[HSE06 hybrid DFT] Ti₃Sr₂BaO₉ (space group P3̄m1), vanadium substituting for Ti (site 1 of 2), 1 out of 9: calculated E_LUMO − E_HOMO = 2.088 eV, net spin magnetisation per cell = 1 μB, maximum site-projected spin moment = 0.782 μB